Q: What does LDA give for a carbon atom occupying an oxygen lattice site (C_O) in cubic SrCu₇O₁₂ [Im3̄] (1 out of 24)?
A: The D(E) averaged from about 0.4 eV below to about 0.4 eV above EF is 0.672 states/eV per atom.

Task: estimate the TM result for a neutral titanium-on-niobium antisite (Ti_Nb) in tetragonal Ti₄NbCN₄ [I4/mmm] (supercell of 50 atoms).
Answer: D(E) averaged from about 0.4 eV below to about 0.4 eV above EF 0.415 states/eV per atom